DFT results

- tetragonal C<sub>8</sub>H<sub>16</sub>HgMnN<sub>12</sub>S<sub>8</sub> (space group I-4): r2SCAN+rVV10 hole mass parallel to the c-axis 13 m0
- hexagonal Li<sub>2</sub>Sr<sub>2</sub>AsP (space group P-6m2): DFT (r2SCAN) ab-plane hole mass 0.49 m0, hole mass parallel to the c-axis 0.65 m0
- trigonal Mg<sub>2</sub>CdO<sub>3</sub> (magnesium cadmium oxide) (space group P-3m1): DFT (r2SCAN) ab-plane hole mass 2.8 m0, hole mass parallel to the c-axis 1.2 m0
- BaAg2SiTe2S2 (space group Fmm2): r2SCAN+rVV10 effective hole mass parallel to b 0.34 m0, m<sub>h</sub>* (∥ a) 0.56 m0, hole mass parallel to the c-axis 0.81 m0
- Tl2Ce2MnS6 (space group C2/m): r2SCAN+rVV10 hole effective mass m<sub>h</sub>* at 12° to the [101] axis 2.3 m0, effective hole mass parallel to b 3.6 m0, hole effective mass m<sub>h</sub>* at 19° to the [10−1] axis 11 m0
- triclinic CaWON<sub>2</sub> (space group P1): DFT (r2SCAN) hole effective mass at 25° from the a* axis 0.64 m0, hole effective mass m<sub>h</sub>* at 25° from the b* axis 0.86 m0, m<sub>h</sub>* along [111] 16 m0
- rhombohedral NaB<sub>6</sub>C<sub>6</sub>N<sub>12</sub>H<sub>30</sub>I (space group R-3): r2SCAN+rVV10 ab-plane hole mass 36 m0, hole mass parallel to the c-axis 24 m0
- LiGeSe2 (space group P-1): DFT (r2SCAN) m<sub>h</sub>* along [01−1] 0.45 m0, hole effective mass at 2° from the a* axis 3.1 m0, hole effective mass m<sub>h</sub>* at 13° to the [011] axis 9.3 m0
- Mg2HgTe3 (space group Cc): r2SCAN+rVV10 hole effective mass at 10° from the c* axis 0.54 m0, valence-band hole effective mass at an angle of 10° to a 0.92 m0, effective hole mass parallel to b 1.2 m0
- triclinic C<sub>8</sub>H<sub>11</sub>BO<sub>4</sub> (space group P-1): r2SCAN+rVV10 hole effective mass at 20° from the a* axis 2.6 m0, hole effective mass m<sub>h</sub>* at 20° to the [1−1−1] axis 7.6 m0, hole effective mass m<sub>h</sub>* at 21° to the [01−1] axis 15 m0
- monoclinic KLiMgO<sub>2</sub> (potassium lithium magnesium oxide) (space group C2/m): DFT (r2SCAN) hole mass parallel to the c-axis 2.4 m0, effective hole mass parallel to b 7.3 m0, effective mass of holes normal to the (100) plane 9.4 m0
- Cs4NiP2S8 (space group P-1): r2SCAN+rVV10 valence-band hole effective mass at an angle of 12° to a 13 m0, hole effective mass m<sub>h</sub>* at 13° from the b* axis 18 m0, hole effective mass at 9° from the c* axis 40 m0
- monoclinic LaGaSe<sub>3</sub> (lanthanum gallium selenide) (space group C2/m): r2SCAN+rVV10 effective hole mass parallel to b 0.51 m0, hole effective mass m<sub>h</sub>* at 29° to the [101] axis 0.97 m0, hole effective mass m<sub>h</sub>* at 23° to the [10−1] axis 1.3 m0
- orthorhombic NaAlSiS<sub>4</sub> (space group Cmcm): DFT (r2SCAN) hole mass parallel to the c-axis 0.46 m0
- orthorhombic PuSeI (space group Pmmn): r2SCAN+rVV10 effective hole mass parallel to b 2.4 m0, m<sub>h</sub>* (∥ a) 39 m0
- orthorhombic TbTmS<sub>2</sub>Cl<sub>2</sub> (space group Pmm2): r2SCAN+rVV10 effective hole mass parallel to b 0.22 m0, m<sub>h</sub>* (∥ a) 1.2 m0